Computed values

At the LAK ΔSCF on r2SCAN geometries level, the nearest metal to an H on metal at an O vacancy holding one H (charge +1) in amorphous InGaZnO4 (cooled at 3 K/ps) (remark: not checked against measurements; a learned potential made the glass; without the cell's charged background, about 0.2 eV higher per unit of positive charge; some sites include a lasting rearrangement of the glass) shows a core-level Zn 2p binding-energy shift (relative to its element's mean in the defect-free film, mean over 9 sites where that is Zn) of 0.28 eV, a core-level Zn 2p binding-energy shift (relative to its element's mean in the defect-free film, lowest of 9 sites where that is Zn) of -0.12 eV and a core-level Zn 2p binding-energy shift (relative to its element's mean in the defect-free film, highest of 9 sites where that is Zn) of 0.73 eV.
According to LAK ΔSCF on r2SCAN geometries, a Zn atom (with a share of the trapped electrons; neighbours O at 1.91 and 1.97 Å; nearest metal Ga at 2.41 Å; 2.61 Å from the defect) at interstitial H (charge -1; as a hydroxyl; nearest metals Zn at 2.4 Å, Ga at 2.5 Å, Ga at 2.6 Å, Zn at 2.6 Å and Ga at 2.9 Å) in amorphous Ga-Zn-O with Ga:Zn = 1:1 (remark: not checked against measurements; a learned potential made the glass; metals trap two of the electrons; without the cell's charged background, about 0.2 eV higher per unit of positive charge) has a core-level Zn 2p binding-energy shift (relative to its element's mean in the defect-free film) of 0.05 eV.
At the r2SCAN ΔSCF level, a Zn atom (neighbours O at 1.95, 1.96 and 2.03 Å; H at 1.60 Å; nearest metal Zn at 2.69 Å; 1.6 Å from the defect) at interstitial H (charge -1; as H on metal; nearest metals Zn at 1.6 Å, In at 1.8 Å, Zn at 2.4 Å, Zn at 2.9 Å and Zn at 3.1 Å) in amorphous In-Zn-O with In:Zn = 1:2 (remark: not checked against measurements; a learned potential made the glass; usually not the lowest form at this charge; without the cell's charged background, about 0.2 eV higher per unit of positive charge) shows a core-level Zn 2p binding-energy shift (relative to its element's mean in the defect-free film) of 0.10 eV.